Calculated properties

| formula | symmetry | system | method | remark | result |
|---|---|---|---|---|---|
| NbRuAu | Cmcm | neutral Nb vacancy, 36-atom cell, from the pure elements | SevenNet-l3i5 (machine-learned potential) | - | defect formation energy 2.43 eV |
| rhombohedral double perovskite Ba₂BiO₆Ta | - | substitutional Nb impurity at the Ba site, site fraction 1/6 | GGA-PBEsol | doubtful | net spin moment of the cell 0.116 μB; largest spin moment on one atom 0.022 μB |
| RuI3 | P63/mcm | - | PBEsol+DMFT | - | largest instantaneous moment of a d shell 1.457 μB |
| MoPtTi₃ | Cmcm, No. 63 | (001)-oriented surface, t_film = 8.8 Å | r²SCAN | - | surface energy 2.26 J/m² |
| RhPd5 | P4/mmm | (110) surface, 3.9 Å film | r²SCAN | doubtful | density of states within about 0.2 eV of the Fermi level 1.943 states/eV per atom |
| AgF₅Fr | C2/m, No. 12 | (100)-oriented surface, t_film = 4.4 Å | GGA-PBEsol | - | surface energy 0.07 J/m² |
| C₈Hf₅Zr₃ | P3m1, No. 156 | neutral Zr-site vacancy (site 2 of 3), 48-atom simulation cell | HSE | - | density of states within about 0.4 eV of the Fermi level 0.201 states/eV per atom |
| BiSbZr₆ | Pm3̄, No. 200 | neutral Bi-on-Sb antisite, 32-atom simulation cell | r²SCAN | - | mean outward shift of the defect site's first shell of neighbours 0.049 Å; largest shift of a host atom 0.051 Å |